r²SCAN+rVV10 run on rhombohedral Br6 Cs2 Sc1 Tl1 (R-3) finished: zz component of the Cs electric-field-gradient tensor in its principal axis system = 1.80 ×10²¹ V/m², asymmetry parameter η of the Cs EFG tensor = 0.00, Cs quadrupolar coupling constant CQ (absolute value) = 0.149 MHz, position of the highest-frequency peak in the cesium NQR spectrum = 0.032 MHz, zz component of the Tl electric-field-gradient tensor in its principal axis system = 4.18 ×10²¹ V/m², asymmetry parameter η of the Tl EFG tensor = 0.00
r²SCAN+rVV10 run on monoclinic BaC₂O₄·2H₂O (P2₁/c) finished: elastic constant C46 = -4.7 GPa
DFT-r2SCAN run on V2Ga3 (P4/m) finished: average Bader charge of V = 0.70 e, average Bader charge of Ga = -0.47 e
r²SCAN+U run on NaUSiO5 (C2/c) finished: average Bader volume of Na = 9.4 Å^3, average Bader volume of U = 15.4 Å^3, average Bader volume of Si = 2.9 Å^3, average Bader volume of O = 17.0 Å^3